Computed values

According to r2SCAN+rVV10, CuNSc$_{3}$ in #167 has a net magnetic moment μ of 0.00 μ_B/atom.